Computed values

## amorphous InGaZnO4 of low density (5.24 g/cm³), H atom (neighbours Ga at 1.69 Å (which has 4 O), Ga at 1.85 Å (4 O); nearest O at 2.60 and 2.79 Å) at an O vacancy holding two H (charge +2; as one H on metal and a hydroxyl; the missing O was bonded to 2 Ga and 1 Zn; nearest metals Ga at 1.9 Å, Ga at 1.9 Å, Zn at 2.6 Å, In at 3.6 Å and Ga at 3.8 Å)
r²SCAN results
remark: such values missed their lab check, which had only other elements; a learned potential made the glass
²H quadrupole coupling C_Q (eQV_zz/h): 0.073 MHz
quadrupolar asymmetry parameter η_Q: 0.10

## amorphous indium-gallium oxide (1:2 In:Ga), H atom (of a hydroxyl; nearest O at 0.991 and 1.75 Å; its O has In at 2.17 Å (which has 5 O), In at 2.23 Å (6 O)) at interstitial H (charge -1; as a hydroxyl; nearest metals In at 2.6 Å, In at 2.8 Å, Ga at 2.9 Å, Ga at 3.0 Å and Ga at 3.4 Å)
LAK on r²SCAN geometries results
remark: such values missed their lab check, which had only other elements; a learned potential made the glass; metals trap two of the electrons, and in HSE06 such forms are almost never as stable as charge +1
²H quadrupole coupling C_Q (eQV_zz/h): 0.218 MHz
quadrupolar asymmetry parameter η_Q: 0.06

## amorphous mixed oxide of indium, gallium and zinc in the atomic proportions 1:1:2, H atom (neighbours In at 1.85 Å (which has 4 O), Zn at 1.98 Å (4 O); nearest O at 2.62 and 2.64 Å) at an O vacancy holding one H (charge +1; as H on metal; the missing O was bonded to 1 In, 1 Ga and 2 Zn; nearest metals Zn at 1.6 Å, In at 2.0 Å, Ga at 2.5 Å, Zn at 3.1 Å and Zn at 3.3 Å)
LAK on r²SCAN geometries results
remark: such values missed their lab check, which had only other elements; a learned potential made the glass; includes a lasting rearrangement of the glass
²H quadrupole coupling C_Q (eQV_zz/h): 0.035 MHz
quadrupolar asymmetry parameter η_Q: 0.53

## amorphous mixed oxide of indium, gallium and zinc in the atomic proportions 1:1:4, H atom (of a hydroxyl; nearest O at 0.981 and 1.89 Å; its O has Ga at 1.90 Å (which has 4 O), Zn at 2.04 Å (4 O)) at interstitial H (charge +1; as a hydroxyl; nearest metals Ga at 2.4 Å, Zn at 2.6 Å, In at 2.6 Å, Ga at 3.1 Å and Ga at 3.5 Å)
HSE06 on r²SCAN geometries results
remark: such values missed their lab check, which had only other elements; a learned potential made the glass
²H quadrupole coupling C_Q (eQV_zz/h): 0.248 MHz
quadrupolar asymmetry parameter η_Q: 0.04

## amorphous In-Ga-Zn oxide (In:Ga:Zn = 1:2:1), H atom (of a hydroxyl; nearest O at 0.966 and 2.67 Å; its O has Zn at 2.03 Å (which has 4 O), Zn at 2.05 Å (4 O), Zn at 2.17 Å (3 O)) at an O vacancy holding two H (charge +2; as one H on metal and a hydroxyl; the missing O was bonded to 1 In, 2 Ga and 1 Zn; nearest metals Zn at 1.8 Å, In at 2.0 Å, Ga at 2.4 Å, Ga at 2.8 Å and Ga at 3.2 Å)
HSE06 on r²SCAN geometries results
remark: such values missed their lab check, which had only other elements; a learned potential made the glass; includes a lasting rearrangement of the glass
²H quadrupole coupling C_Q (eQV_zz/h): 0.307 MHz
quadrupolar asymmetry parameter η_Q: 0.04

## amorphous mixed oxide of indium, gallium and zinc in the atomic proportions 2:2:1, H atom (of a hydroxyl; nearest O at 0.989 and 1.82 Å; its O has Zn at 2.01 Å (which has 4 O), In at 2.25 Å (5 O), In at 2.27 Å (6 O)) at interstitial H (charge -1; as a hydroxyl; nearest metals Zn at 2.6 Å, In at 2.7 Å, In at 2.8 Å, In at 3.0 Å and Ga at 3.2 Å)
r²SCAN results
remark: such values missed their lab check, which had only other elements; a learned potential made the glass; metals trap two of the electrons, and in HSE06 such forms are almost never as stable as charge +1; includes a lasting rearrangement of the glass
²H quadrupole coupling C_Q (eQV_zz/h): 0.225 MHz
quadrupolar asymmetry parameter η_Q: 0.02

## amorphous In-Ga-Zn oxide (In:Ga:Zn = 1:3:2), H atom (neighbours Ga at 1.56 Å (which has 4 O); nearest O at 2.57 and 2.69 Å; H at 2.27 Å) at an O vacancy holding two H (charge 0; as two H on metals; the missing O was bonded to 2 Ga and 1 Zn; nearest metals Ga at 1.9 Å, Ga at 2.0 Å, Zn at 2.2 Å, Ga at 3.1 Å and Ga at 3.2 Å)
r²SCAN results
remark: such values missed their lab check, which had only other elements; a learned potential made the glass
²H quadrupole coupling C_Q (eQV_zz/h): 0.075 MHz
quadrupolar asymmetry parameter η_Q: 0.15

## amorphous mixed oxide of indium, gallium and zinc in the atomic proportions 2:1:1, H atom (of a hydroxyl; nearest O at 1.007 and 1.59 Å; its O has Zn at 2.10 Å (which has 4 O), In at 2.21 Å (5 O), In at 2.28 Å (5 O)) at interstitial H (charge +1; as a hydroxyl; nearest metals Ga at 2.5 Å, Zn at 2.6 Å, In at 2.7 Å, Zn at 2.8 Å and In at 3.0 Å)
r²SCAN results
remark: such values missed their lab check, which had only other elements; a learned potential made the glass; includes a lasting rearrangement of the glass
²H quadrupole coupling C_Q (eQV_zz/h): 0.177 MHz
quadrupolar asymmetry parameter η_Q: 0.11